{"formula": "an adlayer of WCp on Si-terminated tetragonal WSi2(112)", "case": "1.66 nm² cell", "xc": "optB88-vdW//rev-vdW-DF2", "remark": "not checked against measurements", "mean energy of formation per adsorbate from W(s), CH₄(g) and H₂(g) at 4.2 per nm² [eV]": 4.77}
{"formula": "low-density amorphous structure of InGaZnO₄ at 5.24 grams per cubic centimetre", "case": "H atom (neighbours In at 1.79 Å (which has 4 O), In at 2.14 Å (5 O); nearest O at 2.62 and 2.77 Å) at an O vacancy holding two H (charge +1; as two H on metals; the missing O was bonded to 2 In and 2 Zn; nearest metals In at 2.0 Å, In at 2.2 Å, Zn at 2.2 Å, Zn at 2.3 Å and Ga at 3.4 Å)", "xc": "DFT (r2SCAN)", "remark": "a learned potential made the glass; this form is never the stable one in HSE06", "¹H isotropic hyperfine coupling constant [MHz]": 2, "¹H HFCC (smallest-magnitude principal component) [MHz]": 0.2, "¹H hyperfine coupling tensor principal component (intermediate in magnitude) [MHz]": 0.9, "largest-magnitude principal value of the ¹H hyperfine tensor [MHz]": 4.8}
{"formula": "an isolated pair of neutral F and Cl atoms", "case": "lowest electronic state found, relative to the separate atoms", "xc": "scalar-relativistic CCSD(T)", "remark": "not checked against measurements", "V(r = 0.35 Å) [eV]": 1006.2, "V(r = 0.4 Å) [eV]": 728.8, "V(r = 0.45 Å) [eV]": 547.9, "V(r = 0.5 Å) [eV]": 422.2, "V(r = 0.6 Å) [eV]": 243.6, "V(r = 0.7 Å) [eV]": 134.2}
{"formula": "AlN(101̄0) with NH₂ and H coadsorbed one per site on all first-layer Al and N atoms respectively", "case": "band of the antisymmetric N-H stretch of weakly hydrogen-bonded NH2 bonded to Al and Mo (one mode per cell) at the reacting site after the step N-H* + MoO2Cl2 → N-MoO2Cl* + HCl, 0.9 nm² cell", "xc": "DFT (PBEsol)", "remark": "the product may have lower forms", "avg. bond length (stretching bonds) [Å]": 1.031}
{"formula": "the gas-phase silylation Al(CH3)2Cl + Si2H6 → Al(SiH3)(CH3)Cl + SiH3CH3", "xc": "ωB97M-V//ωB97X-D3(BJ)", "remark": "not checked against measurements", "ΔH_rxn at 298 K [kJ/mol]": 5.9, "free enthalpy of reaction ΔrG at 100 °C and 1 bar [kJ/mol]": 3.8, "free enthalpy of reaction ΔrG at 200 °C and 1 bar [kJ/mol]": 3.5, "free enthalpy of reaction ΔrG at 300 °C and 1 bar [kJ/mol]": 3.2, "free enthalpy of reaction ΔrG at 400 °C and 1 bar [kJ/mol]": 3.0}
{"formula": "H transfer from adsorbed CH₂NH to the Mo/Si-terminated tetragonal MoSi₂(110) surface to give CH₂N* and H*", "xc": "harmonic transition-state theory on r2SCAN+rVV10//rev-vdW-DF2", "remark": "the same calculation in rev-vdW-DF2 missed its lab check on barriers", "log10(k1/s⁻¹), forward step, T = 200 °C": -2.2, "log10(k1/s⁻¹), forward step, T = 300 °C": 0.7, "log10(k1/s⁻¹), forward step, T = 400 °C": 2.6, "common logarithm of the rate constant of the back reaction in s⁻¹ per site, at 300 °C and unit coverages": -0.5, "reactive sticking coefficient at 300 °C (log10)": 0.0}
{"formula": "baddeleyite (ZrO₂)", "case": "Os incorporated on the Zr sublattice, net spin 3 μB at charge +1 and 2 μB at charge 0", "xc": "DD-r2SCAN", "(+/0) thermodynamic transition level above the valence band edge [eV]": 3.13, "(+/0) thermodynamic transition level below the conduction band edge [eV]": 2.88}
{"formula": "clean Si0.25Ge0.75(001)-2×1", "case": "band of the bend of SiH bonded to two Cl and Si (the lower in wavenumber of 2 such; one mode per cell) at the reacting site after the step SiH2Cl2(g) → SiHCl2* + H* (at the two atoms of one dimer (bare Si and bare Si)), 2.5 nm² cell", "xc": "DFT (PBEsol)", "remark": "not checked against measurements; the product may have lower forms", "IR intensity per cell with the field normal to the surface [km/mol]": 66}